Calculated properties

crystal	symmetry	case	functional	remark	result	experiment
Y3PdNiCuIn3	P-6	-	r²SCAN	-	density of states N(E) averaged over approximately E$_F$ ± 0.2 eV 0.681 states/eV per atom	-
tetragonal rubidium manganese trichloride	P4/mbm, No. 127	up-up-down spin configuration	GGA-PBEsol	-	largest local magnetic moment (spin contribution) 4.414 μB; relative total energy (ferromagnetic start = 0) -35.81 meV per Mn atom	RbMnCl3 (phase not stated): ordered moment 4.2 μB (for Mn, 4.2 K, from (102) magnetic line, neutron diffraction)
beta-USi2	P6/mmm	-	GGA-PBEsol	without LO-TO splitting	maximum zone-center phonon frequency (no LO-TO splitting) 473 cm^-1	-
Cs2RuCl2Br4	I4/mmm	-	SevenNet-0 (machine-learned potential)	doubtful: it relaxed to a cell whose proportions differ from the given one's by over 8%	lowest zone-centre optic mode frequency (negative when imaginary) 17.21 cm^-1	-